DFT results

Cs2PdF3I [Amm2] was studied in PET-MAD-S 1.6 (machine-learned potential), where its volume equals 26.4 Å³/atom.